Calculated properties

crystal; case; functional; remark; result
alpha-quartz SiO2; C_Si center, net spin 1 μB at charge +1 and 0 μB at charge 0; HISS; -; "generalized coordinate change ΔQ, charge states +1/0 6.11 amu^½ Å; largest shift in atomic position between the relaxed +1 and 0 charge states 0.77 angstrom"
Zr substituting for one Al atom in the top layer of Al/Sc-terminated Al3Sc(111); -; rev-vdW-DF2; this method missed its lab check on pure metals; "substitution energy of Zr for Al relative to bulk Zr and bulk Al 0.87 eV; energy change on moving the impurity to this site from an equivalent site 4.9 Å below the surface -0.22 eV"
Ru(CH3C(CH)C(CH2)CH3)(CO)3 adsorbed on the Ru(10-11) surface; -; RPBE//rev-vdW-DF2; "the same calculation in rev-vdW-DF2 missed its lab check; some starts fell apart, so it may be short-lived"; formation energy referenced to solid Ru and gas-phase CH4, H2O and H2 10.72 eV
amorphous InGaZnO4 quenched at 270 K/ps; In atom (bonded to 6 O at 2.06 to 2.38 Å), defect-free, quenched sample 1; DFT (r2SCAN); "such values missed their lab check, which had only other elements; a learned potential made the glass"; "¹¹⁵In quadrupole coupling C_Q (eQV_zz/h) -190 MHz; ηQ 0.65"
MoOCl4 on O/Mo(110) at an O precoverage of 6.2 atoms/nm²; 1.12 nm² cell; rev-vdW-DF2; "an adsorbed state may be short-lived; it may split as it lands"; "shortest bond from adsorbate Mo to surface Mo 2.61 angstrom; nearest-neighbour Cl_ads–Mo_surf distance 2.56 angstrom; nearest-neighbour O_ads–Mo_surf distance 2.10 angstrom; max. Mo-Cl bond length (adsorbate) 2.65 angstrom; d_Mo–O of the adsorbed species 2.14 angstrom"
Mo/Si-terminated A15 Mo3Si(100) under a thin melt-quenched SiO2 layer; layer of 38 atoms per nm², mean of 2 samples, 95 Å² surface cell; LAK + Boltzmann transport; "the same calculation in r2SCAN missed its lab check on pure metals; a learned potential made the layer"; "fraction of drift momentum lost in surface scattering, 1 - p (0 if specular) 0.510; one surface's contribution to (ρ − ρ0)d in a thick film, averaged over all current directions 10.28 μΩ cm nm; single-surface contribution to Δρ·d in a thick film with current along the better-conducting of two orthogonal in-plane axes 9.84 μΩ cm nm; resistivity increase times film thickness per surface in the thick-film limit, for current along the more resistive of two perpendicular surface axes 10.73 μΩ cm nm"
HfO2/SiO2 on Si(110); "O atom (bonded to 1 Si at 1.60 Å and 1 Hf at 1.94 Å with an angle of 142°; 3.3 Å from the defect's centre; 1.3 Å into the amorphous SiO2 from the SiO2/HfO2 interface nearest the channel's lower face) at interstitial H (charge -1; 2.3 Å into the amorphous SiO2 from the SiO2/HfO2 interface nearest the channel's lower face) in a stack"; r2SCAN ΔSCF on HSE06 geometries; "atoms' shifts narrowly missed their lab check; one small model of the interface; a bond of the stack has broken"; ΔBE (O 1s, same atom, with defect minus without) -0.14 eV
adsorbed CF2 on amorphous HfO2 at an OH coverage of 6.7 groups per nm²; coverage 0.84 per nm², intact; RPBE-D3//r2SCAN+rVV10; "not checked against measurements; partly dissociated, with a bond stretched by over 18%; one small patch, and a learned potential made the glass; at best metastable, as a reacted form is lower in r2SCAN+rVV10; a bond of the surface opens"; energy of adsorption, negative when adsorption is favorable -1.03 eV